{"compound": "an O vacancy with added 2 H near the interface of amorphous Al2O3 on amorphous InGaZn4O7", "system": "2.2 Å into the amorphous InGaZn4O7 from interface 1", "method": "HISS", "remark": "one site in one model; a metastable level in HSE06; the same calculation in HSE06 missed its lab check", "(+1/0) charge transition level above the a-InGaZn4O7 VBM [eV]": 1.11}